[rMS-RPBEl] Sn₄NiPd₂(101̄1) (space group R3̄m), 14.4 Å film: density of electronic states g(E) within roughly 0.2 eV on either side of the Fermi level = 0.456 states/eV per atom
[PBEsol] CoV₁₀(001) (space group C2/m), 11.1 Å film: density of electronic states g(E) within roughly 0.2 eV on either side of the Fermi level = 1.219 states/eV per atom